formula; space group; system; method; remark; result
Be2Ag4SiGeTe8; Amm2; -; PBEsol; -; "density of states within about 0.4 eV of the Fermi energy 0.252 states/eV per atom; mixing enthalpy with respect to I-42m BeAg2SiTe4 and I-42m BeAg2GeTe4 0.832 meV/atom"
V3Mo4; R-3; neutral Mo-on-V antisite, 28-atom cell; r²SCAN; -; density of states within about 0.4 eV of the Fermi energy 0.653 states/eV per atom
CaIn5O8; F-43m; -; r²SCAN+D3(BJ)-ATM; -; density of states within about 0.4 eV of the Fermi energy 0.101 states/eV per atom
Mg2Ni3In; P63/mmc; -; r²SCAN; -; density of states within about 0.4 eV of the Fermi energy 0.647 states/eV per atom
Y3Sb2S; P-3m1; germanium substituting for antimony, 1 in every 8 substituted; LDA; -; density of states within about 0.4 eV of the Fermi energy 0.273 states/eV per atom
full-Heusler MnFe2Si; -; indium substituting for silicon, 1 in every 8 substituted; r²SCAN+rVV10; doubtful: the run may have ended in a false, metastable or unconverged electronic or spin state; "density of states within about 0.4 eV of the Fermi energy 0.940 states/eV per atom; spin polarisation in the vicinity of the Fermi level -26.64 %; total magnetic moment per cell 48.37 Bohr magnetons; largest on-site spin moment 2.618 Bohr magnetons"
La4Cu2O; I4/mmm; -; HSE06; -; density of states within about 0.4 eV of the Fermi energy 0.686 states/eV per atom
Hf3S5Te; P3m1; iodine substituting for sulfur (site 3 of 5), 1 in every 20 substituted; rVV10; -; density of states within about 0.4 eV of the Fermi energy 0.289 states/eV per atom
Ga4NAs3; Amm2; -; PBEsol; -; density of states within about 0.4 eV of the Fermi energy 0.152 states/eV per atom
Sr8BiSb5; I-4; neutral vacant strontium site (site 2 of 2), supercell of 28 atoms; HSE06; -; density of states within about 0.4 eV of the Fermi energy 0.657 states/eV per atom
WC-type MoC; -; zinc substituting for molybdenum, 1 in every 18 substituted; r²SCAN+SOC; -; density of states within about 0.4 eV of the Fermi energy 0.270 states/eV per atom
CaMn3V4O12; Im-3; selenium substituting for oxygen, 1 in every 24 substituted; HSE06; -; "density of states within about 0.4 eV of the Fermi energy 0.041 states/eV per atom; spin polarisation in the vicinity of the Fermi level 100 %; total magnetic moment per cell 38 Bohr magnetons; largest on-site spin moment 4.310 Bohr magnetons"
SrLaGe4; I-4m2; -; MS-PBEl; -; density of states within about 0.4 eV of the Fermi energy 0.347 states/eV per atom
hexagonal TaB2; -; yttrium substituting for tantalum, with 12.5% yttrium; HSE06; -; density of states within about 0.4 eV of the Fermi energy 0.260 states/eV per atom
Pd4Ag3Te; I4/mmm; -; r²SCAN; -; density of states within about 0.4 eV of the Fermi energy 0.419 states/eV per atom
Ta2Nb3Ru5; P2/m; hafnium substituting for tantalum, 1 in every 6 substituted; HSE06; doubtful: the cell isn't fully relaxed; density of states within about 0.4 eV of the Fermi energy 0.274 states/eV per atom
Ir2Ni; I4/mmm; -; AM05; -; density of states within about 0.4 eV of the Fermi energy 1.298 states/eV per atom
Zn6InGa8; R-3; neutral vacant zinc site, supercell of 30 atoms; PBEsol; -; density of states within about 0.4 eV of the Fermi energy 0.349 states/eV per atom
Nb2W8Mo; C2/m; -; HSE06; -; density of states within about 0.4 eV of the Fermi energy 0.322 states/eV per atom
ScPtPd2; P4/mmm; neutral Pt vacancy, 32-atom cell; r²SCAN; -; density of states within about 0.4 eV of the Fermi energy 0.616 states/eV per atom
BaMg4Ge2Si; P4/mmm; neutral Ge vacancy, 32-atom cell; LDA; -; density of states within about 0.4 eV of the Fermi energy 0.215 states/eV per atom
TaPtSe2Te2; P-3m1; neutral Se-on-Pt antisite, 24-atom cell; HSE12s; -; density of states within about 0.4 eV of the Fermi energy 0.296 states/eV per atom
A15 Nb3Au; -; scandium substituting for gold, 1 in every 8 substituted; HSE12s; -; density of states within about 0.4 eV of the Fermi energy 0.953 states/eV per atom
InBi; P4/nmm; As substituting for In, 1 in 16; HSE06; -; density of states within about 0.4 eV of the Fermi energy 0.299 states/eV per atom
SrTa3O6; R3m; neutral Sr vacancy, 50-atom cell; r²SCAN; -; density of states within about 0.4 eV of the Fermi energy 0.382 states/eV per atom
Co2PtTe4; Fd-3m; neutral tellurium interstitial, supercell of 28 atoms; r²SCAN; -; density of states within about 0.4 eV of the Fermi energy 0.389 states/eV per atom
SrCu2SnSb2; P-3m1; neutral vacant copper site, supercell of 24 atoms; BEEF-vdW; -; density of states within about 0.4 eV of the Fermi energy 0.255 states/eV per atom
AgNiTe2; R-3m; lead substituting for silver, 1 in every 7 substituted; r²SCAN+rVV10; -; density of states within about 0.4 eV of the Fermi energy 0.559 states/eV per atom
V2Cu; Fmmm; -; r²SCAN; -; density of states within about 0.4 eV of the Fermi energy 0.834 states/eV per atom
AgAl; Fmm2; lead substituting for silver (site 2 of 4), 1 in every 12 substituted; MS-B86bl; -; density of states within about 0.4 eV of the Fermi energy 0.365 states/eV per atom
NbRu2NiAl2; Amm2; -; PBEsol; -; density of states within about 0.4 eV of the Fermi energy 0.546 states/eV per atom
Ge; -; substitutional sulfur atom, 1 in every 54 substituted; vdW-DF2; -; density of states within about 0.4 eV of the Fermi energy 0.105 states/eV per atom